Calculated properties

## α-Pb3V2O8 (C2), Al substituting for Pb (8-fold site), 1 in 6
DFT-PBEsol results
computed max. energy gap near E_F: 2.406 eV
computed ε(lowest unoccupied) − ε(highest occupied): 0.000 eV

## ordered In0.4Al0.6P0.8As0.2 (Imm2)
DFT (LDA) results
computed max. energy gap near E_F: 1.316 eV
computed ε(lowest unoccupied) − ε(highest occupied): 1.316 eV